Simulation summary

With hybrid DFT (HSE06), we obtain for the nitrogen-nitrogen pair (NO–NO) in monoclinic HfO2 (charge +2, spin 1, on the O site with 3 Hf at a mean 2.08 Å and the O site with 3 Hf at a mean 2.08 Å, about C1 symmetry, nucleus: O with 4 Hf at 2.15 to 2.25 Å, 2.84 Å from the atom with the most spin) a ¹⁷O HFC principal value A_ii (lowest in magnitude) of -0.32 MHz, a ¹⁷O HFC principal value A_ii (second largest in magnitude) of -0.54 MHz, an oxygen-17 hyperfine interaction tensor eigenvalue farthest from zero of -5.74 MHz and a core-polarization contribution to the ¹⁷O isotropic hyperfine coupling constant of 1.24 MHz. Calculations on the magnesium-vacancy pair (MgAl–VO) in alpha-Al2O3 [R-3c, #167] (charge 0, spin 1/2, about C1 symmetry, nucleus: O with 4 Al at 1.87 to 1.99 Å, 1.94 Å from the atom with the most spin) with hybrid DFT (HSE06) yield a ¹⁷O HFC principal value A_ii (lowest in magnitude) of -14.1 MHz, a ¹⁷O HFC principal value A_ii (second largest in magnitude) of -14.1 MHz, an oxygen-17 hyperfine interaction tensor eigenvalue farthest from zero of -27.5 MHz and a core-polarization contribution to the ¹⁷O isotropic hyperfine coupling constant of 3.25 MHz. With hybrid DFT (HSE06), we obtain for a beryllium-on-silicon substitution (BeSi) in low quartz (SiO2) (charge -1, spin 1/2, about C1 symmetry, nucleus: O with 2 Si at 1.62 Å, 2.66 Å from the atom with the most spin) a ¹⁷O HFC principal value A_ii (lowest in magnitude) of -5.60 MHz, a ¹⁷O HFC principal value A_ii (second largest in magnitude) of -5.81 MHz, an oxygen-17 hyperfine interaction tensor eigenvalue farthest from zero of -11.7 MHz and a core-polarization contribution to the ¹⁷O isotropic hyperfine coupling constant of 1.37 MHz. Calculations on the tin-vacancy pair (SnZn–VZn) in ZnO (charge +2, spin 1, about Cs symmetry, nucleus: O with 4 Zn at 1.95 to 1.99 Å, 3.02 Å from the atom with the most spin, mean of 2 alike) with hybrid DFT (HSE06) yield a ¹⁷O HFC principal value A_ii (lowest in magnitude) of 0.84 MHz, a ¹⁷O HFC principal value A_ii (second largest in magnitude) of 0.91 MHz, an oxygen-17 hyperfine interaction tensor eigenvalue farthest from zero of -7.84 MHz and a core-polarization contribution to the ¹⁷O isotropic hyperfine coupling constant of 2.40 MHz. With hybrid DFT (HSE06), we obtain for a hafnium–oxygen divacancy (VHf–VO) in monoclinic ZrHfO4 [Pc, #7] (polar orthorhombic phase, Hf and Zr in alternate (001) planes, charge -1, spin 1/2, on the O site with 2 Hf and 1 Zr at a mean 2.11 Å, about C1 symmetry, nucleus: O with 1 Hf at 2.09 Å and 2 Zr at 2.10 to 2.12 Å, 2.72 Å from the atom with the most spin) (remark: this charge is never the stable one) a ¹⁷O HFC principal value A_ii (lowest in magnitude) of -1.49 MHz, a ¹⁷O HFC principal value A_ii (second largest in magnitude) of -1.74 MHz, an oxygen-17 hyperfine interaction tensor eigenvalue farthest from zero of -11.7 MHz and a core-polarization contribution to the ¹⁷O isotropic hyperfine coupling constant of 2.63 MHz. With hybrid DFT (HSE06), we obtain for the fluorine-vacancy pair (FO–VO) in baddeleyite (ZrO2) (charge 0, spin 1/2, on the O site with 4 Zr at a mean 2.21 Å and the O site with 3 Zr at a mean 2.09 Å, about C1 symmetry, nucleus: O with 3 Zr at 2.05 to 2.14 Å, 5.08 Å from the atom with the most spin) a ¹⁷O HFC principal value A_ii (lowest in magnitude) of -4.03 MHz, a ¹⁷O HFC principal value A_ii (second largest in magnitude) of -4.14 MHz, an oxygen-17 hyperfine interaction tensor eigenvalue farthest from zero of -6.30 MHz and a core-polarization contribution to the ¹⁷O isotropic hyperfine coupling constant of 0.35 MHz. Calculations on Cu on In's site in bixbyite In2O3 [Ia-3] (charge -1, spin 1/2, on the In site with 6 O at a mean 2.19 Å, about C2 symmetry, nucleus: O with 1 Cu at 1.99 Å and 3 In at 2.18 to 2.21 Å, 1.99 Å from the atom with the most spin, mean of 2 alike) with hybrid DFT (HSE06) yield a ¹⁷O HFC principal value A_ii (lowest in magnitude) of -33.0 MHz, a ¹⁷O HFC principal value A_ii (second largest in magnitude) of -33.0 MHz, an oxygen-17 hyperfine interaction tensor eigenvalue farthest from zero of -68.3 MHz and a core-polarization contribution to the ¹⁷O isotropic hyperfine coupling constant of 9.14 MHz. With hybrid DFT (HSE06), we obtain for B on C's site next to interstitial O in 4H-SiC [P63mc] (4H polytype, charge 0, spin 1/2, on the hexagonal site of C, about Cs symmetry, nucleus: O with 1 B at 1.40 Å and 2 Si at 1.63 to 1.85 Å, part of the defect, 1.4 Å from the atom with the most spin) (remark: this charge is never the stable one) a ¹⁷O HFC principal value A_ii (lowest in magnitude) of -45.9 MHz, a ¹⁷O HFC principal value A_ii (second largest in magnitude) of -46.4 MHz, an oxygen-17 hyperfine interaction tensor eigenvalue farthest from zero of -90.7 MHz and a core-polarization contribution to the ¹⁷O isotropic hyperfine coupling constant of 10.6 MHz. Calculations on an iridium-on-gallium substitution (IrGa) in monoclinic ZnGaInO4 [P2/m, #10] (Ga and Zn ordered in rows, charge +1, spin 1/2, about Cs symmetry, nucleus: O with 1 Ir at 2.01 Å and 3 In at 2.21 to 2.29 Å, 2.01 Å from the atom with the most spin) with hybrid DFT (HSE06) yield a ¹⁷O HFC principal value A_ii (lowest in magnitude) of -0.39 MHz, a ¹⁷O HFC principal value A_ii (second largest in magnitude) of 1.12 MHz, an oxygen-17 hyperfine interaction tensor eigenvalue farthest from zero of -4.08 MHz and a core-polarization contribution to the ¹⁷O isotropic hyperfine coupling constant of 0.52 MHz.